Computed values

formula	symmetry	system	theory	remark	result
SiGe5P6	-	free-standing 2D crystal	GGA-PBEsol	doubtful: it includes the strain energy of another functional's geometry	mixing enthalpy ΔH_mix with respect to GeP and SiP in the same 2D structure 1.242 meV atom⁻¹
In4As3P	Cm	-	PET-OMat-S (machine-learned potential)	-	enthalpy of mixing ΔH_mix from the P63mc end members InP and InAs 5.503 meV atom⁻¹
monoclinic Cd2HgZn2S5	No. 8	-	Stillinger-Weber (force field)	-	mean atomic volume 22.8 Å³ per atom
Pt2Ni	-	film with its surfaces parallel to the (0001) planes, about 13 Å thick ({111} on the underlying cubic axes), with Ir for the outermost Pt	LDA	-	electronic DOS in a window of about ±0.2 eV centered on the Fermi energy 1.746 states/eV per atom; spin polarization near EF -9.51 %; highest spin moment of any atom 0.667 Bohr magnetons
orthorhombic HfZr2N3 (010)	No. 71	9.1 Å film	r²SCAN	-	surface formation energy 1.67 J/m2
tetragonal gallium antimonide (110)	No. 123	11.6 Å film	GGA-PBE	-	nearest-neighbor distance averaged over all atoms 2.841 Å; separation of the film's two opposite outermost atomic planes 9.317 Å; minimum interatomic distance 2.770 Å
hexagonal RhCo	No. 194	-	WC	doubtful: it includes the strain energy of another functional's geometry	ΔEf 0.09 eV/atom
monoclinic In3AlGa2Se6	No. 8	-	PBE+D3(BJ)	-	mean atomic volume 24.2 Å³ per atom
monoclinic Pb5SnO6	No. 6	free-standing 2D crystal, 1 layer	LDA	-	theoretical band gap Eg 2.30 eV
monoclinic CoNiGeSi (001)	No. 4	9.1 Å film	GGA-PBEsol	-	nearest-neighbor distance averaged over all atoms 2.310 Å; separation of the film's two opposite outermost atomic planes 7.928 Å; minimum interatomic distance 2.232 Å
Ga2Al3As5	Cm	(11-20) surface, 4.0 Å film	HSE06	-	theoretical smallest direct gap 2.692 eV
trigonal GeSi5C6	No. 156	N_C (site 6 of 6), 1 in 24	PBEsol0	doubtful	total magnetization of the cell 0.500 Bohr magnetons; highest spin moment of any atom 0.007 Bohr magnetons
tetragonal YSc2InN4	No. 119	-	PET-OMAD-S (machine-learned potential)	without LO-TO splitting	ω_max(Γ) 514 cm-1
orthorhombic FeCoPd2	No. 47	Ga_Fe, 1 in 8	MACE-MPA-0 (machine-learned potential)	-	substitutional energy -1.00 eV
rhombohedral LiPtF6	No. 148	neutral F_i, 32-atom cell, from the pure elements	LAK	doubtful: it includes the strain energy of another functional's geometry	energy of formation 1.16 eV
monoclinic Li3Ga2AlO6 (010)	No. 12	4.3 Å film	MACE-MPA-0+D3(BJ) (machine-learned potential)	-	surface formation energy 2.07 J/m2